Calculated properties

PBEsol+U gives a (10-10) thin film of Ti2O (approx. thickness 10 Å, Ge instead of the outermost Ti) a WF of 4.50 eV.

PBEsol predicts that a (100)-oriented Cu2ScPS2 surface (I4/mmm) (5.5 Å thick) has a WF of 5.79 eV.